With DFT-PBE, we obtain for a slab model of the (110) surface of AgPb (about 13 Å thick) a calculated energy gap of 0.00 eV.
With DFT-PBE, we obtain for neutral V_Sb in Mo6GaSb (Pm-3, cubic) (32-atom cell) a mean radial displacement of the defect's first coordination shell (positive outward) of -0.110 angstrom and a maximum host-atom displacement Δr_max of 0.111 angstrom.
Calculations on ordered Sn0.25Si0.75C (P3m1, trigonal) with PET-OMat-S (machine-learned potential) yield a V/N of 11.9 Å³/atom.
With PBE+D3, we obtain for ordered Sb2Se1.5S1.5 (Pmn21, orthorhombic) a harmonic average of the effective mass of holes over crystal directions of 1.363 m₀.
Calculations on a (110) slab of chalcopyrite copper indium diselenide (I-42d, tetragonal) (4.1 Å film) with DFT-PBE yield an E_vac − E_CBM of 3.65 eV. Measurements on CuInSe2 (chalcopyrite, I-42d) find an electron affinity of 4.58 eV (300 K).
With DFT-PBE, we obtain for Cs2AgAuI3Cl3 (Fmm2, orthorhombic) a formation energy of -0.97 eV atom⁻¹.
Calculations on Se substituting for As (site 5 of 6) in GaB5As6 (Cm) (1 in 18) with r2SCAN+D3(BJ) yield a calculated largest eigenvalue gap in the neighborhood of the Fermi level of 0.448 eV and a calculated HOMO-LUMO gap of 0.000 eV.
Calculations on Li4Mg2PbSn (R-3m) with DFT-PBEsol yield a density of states N(E) averaged over approximately E_F ± 0.4 eV of 0.226 states/eV per atom.